Simulation summary

Within rev-vdW-DF2, *Ir(C2H5)F5 → *Ir(C2H4)F5 + *H over Ir(111) (remark: further bonds break past the saddle) is found to have a C-H separation at the saddle point for the dissociating bond of 1.62 angstrom, a rigid-slab imaginary frequency at the first-order saddle point, given as a positive number of 779 cm-1, a net Bader charge on the adsorbate in the activated complex of -1.05 e and a ZPE correction to the forward barrier of -0.14 eV.
An O atom (neighbours Ga at 1.84 Å (which has 3 O), In at 2.09 Å (5 O), In at 2.15 Å (6 O); 3.53 Å from the defect) at an O vacancy holding one H (charge 0; as H on metal; the missing O was bonded to 1 In and 2 Ga; nearest metals Ga at 1.9 Å, In at 1.9 Å, Ga at 2.1 Å, Ga at 3.1 Å and Ga at 3.6 Å) in amorphous InGaZnO_x (In/Ga/Zn molar ratio 2/3/1) was studied in LAK on r2SCAN geometries (remark: not checked against measurements; a learned potential made the glass; this form is never the stable one in HSE06), where its ¹⁷O isotropic hyperfine coupling constant equals -41.6 MHz, its oxygen-17 principal hyperfine parameter A of smallest magnitude equals -30.1 MHz, its ¹⁷O HFC tensor principal value of intermediate magnitude equals -30.5 MHz and its principal ¹⁷O hyperfine coupling constant of largest magnitude equals -64.3 MHz.